DFT results

## breakup of the free negative ion BBr3(CO)⁻ into BBr2(CO)⁻ and Br fragments
ωB97M-V//ωB97X-D3(BJ) results
remark: not checked against measurements
energy of dissociation at 0 K: 2.75 eV

## MAX-phase Zr2InN, after r2SCAN structural relaxation
LAK + Boltzmann transport with a constant relaxation time results
remark: the same calculation in r2SCAN missed its lab check on Hall coefficients for a constant mean free path
ordinary Hall coefficient R_0 at 295 K in a weak field parallel to a (negative for electron-like carriers): -5.17 ×10⁻¹⁰ m³/C
ordinary part of the weak-field Hall coefficient at 295 K for H//c (R_H < 0 if electron-like): -4.22 ×10⁻¹⁰ m³/C
ordinary ⟨R_H⟩ (295 K, B → 0, orientation average): -4.85 ×10⁻¹⁰ m³/C

## tin-doped Hf0.5Zr0.5O2 in the polar Pca2_1 phase, Sn on 6.25% of cation sites, zero stress, one Hf15Zr15Sn2O64 SQS supercell, coherent switching path through the t-phase
HSE06 on r2SCAN+rVV10 geometries results
theoretical band gap (at the transition state): 5.66 eV

## Ba2PdP3 (P2_1/c, monoclinic), r²SCAN geometry, a < b < c setting
r2SCAN+SOC + Boltzmann transport with a constant relaxation time results
remark: the same calculation in r2SCAN missed its lab check on Hall coefficients for a constant mean free path; without dispersion, so weakly bound layers or chains may lie too far apart; a component's sign depends on the scattering that is assumed; so anisotropic that a polycrystal's value can lie far from the mean
ordinary ⟨R_H⟩ (295 K, B → 0, orientation average): 11.3 ×10⁻¹⁰ m³/C

## CoSi(100) slab with one F atom substituted at the Co site 3.0 Å below its Co/Si-terminated surface, structural relaxation displaces fluorine from the site
BEEF-vdW on rescaled rev-vdW-DF2 geometries results
remark: the same calculation in rev-vdW-DF2 missed its lab check on pure metals; the clean slab may be magnetic
substitution energy with F referenced to HF(g) − ½ H2(g) and Co to ferromagnetic bulk Co: 3.45 eV

## methylated amorphous SiO2 with 2.8 × 10¹⁴ Si-CH3/cm² and 1.4 × 10¹⁴ OH/cm² (SiOCH model), reaction O-[C3H9Si]* + AlCl3 → O-AlCl2* + [C3H9Si]Cl at a full inhibitor layer of (dimethylamino)trimethylsilane (bound by SiMe3(NMe2) + H* → SiC3H9* + C2H7N; 0.7 per nm²), 1.45 nm² surface unit cell, gas-phase pressure of 10 Pa
transition-state theory on optB88-vdW//r2SCAN+rVV10 results
remark: not checked against measurements; one patch of a glass that a learned potential made; the slab may have a lower form; with estimated vibrations
base-10 logarithm of the per-site net rate in s⁻¹ at 150 °C, assuming no competing reactions: -2.5
base-10 logarithm of the per-site net rate in s⁻¹ at 250 °C, assuming no competing reactions: -1.9
base-10 logarithm of the per-site net rate in s⁻¹ at 350 °C, assuming no competing reactions: -1.7

## first intermediate in the aqueous cleavage of the Si-O bond of Si(OSiH3)3-OH (a cluster model of SiO2) by HF with H3PO4, 3 further explicit waters, etchant at 1 mol/L, its parts already together, associative path; at this point: adduct
ωB97M-V/SMD//B3LYP-D4 results
Wiberg bond index of the Si–O bond to the leaving group: 0.64
IAO-derived charge of the silicon center: 1.90 e
IAO charge on the leaving O: -0.83 e
Wiberg bond order (WBO) of the new silicon–fluorine bond: 0.47

## the reaction COOH* → CO* + OH* on Al/Co-terminated CoAl(110)
RPBE//rev-vdW-DF2 results
remark: not checked against measurements
ΔE_r (each adsorbed species calculated separately): -1.29 eV

## SiO2/Si0.75Ge0.25(001) interface with the Si0.75Ge0.25 strained to Si, Si dangling bond (backed by two Si and one Ge, a centre of the Pb family) near the interface, 0.9 Å into the Si0.75Ge0.25 from interface 1, total charge 0, reaction: Si-H + HF → Si-F + H2
RPBE + transition-state theory with a kT/h prefactor results
remark: one path at one site in one model; the products have a lower arrangement; not checked against measurements
log10 of the reverse-reaction rate per second with zero-point vibrational energy correction, 125 °C: -9.7
log10 of the reverse-reaction rate per second with zero-point vibrational energy correction, 400 °C: -0.2

## N substituting for one Si atom in the outermost atomic layer of Si-terminated PtSi(011), unit cell with b < a < c, N leaves the site during geometry optimization
BEEF-vdW on rescaled rev-vdW-DF2 geometries results
remark: the same calculation in rev-vdW-DF2 missed its lab check on pure metals; reference state: a whole plane shifted sideways, so it may depend on the slab's size
E_seg (vs. equivalent site 5.1 Å deep, negative when this site is preferred): -0.43 eV

## EtOH adsorbed on Ir(111), with a quarter layer of O in fcc hollows (2×2), coverage 0.98 per nm², intact
r2SCAN+rVV10 results
minimum O-Ir distance between adsorbate O and surface Ir: 2.21 Å
H-bond distance (shortest), adsorbate O-H donor, H···O acceptor: 2.06 Å
largest change in d(C–O) from the free to the adsorbed molecule: 0.037 Å
largest change in d(O–H) from the free to the adsorbed molecule: 0.012 Å

## Si-I, substitutional magnesium impurity (Mg_Si), charge -1, spin 1/2, about C3v symmetry, nucleus: Mg with 4 Si at 2.49 to 2.66 Å, part of the defect, 2.66 Å from the atom with the most spin
HSE06 hybrid DFT results
remark: the isotropic part lacks core polarization
principal value of A(²⁵Mg) with the lowest magnitude: -2.74 MHz
intermediate-magnitude principal value of the ²⁵Mg hyperfine tensor: 6.64 MHz
largest-magnitude principal value of the ²⁵Mg hyperfine tensor: 6.64 MHz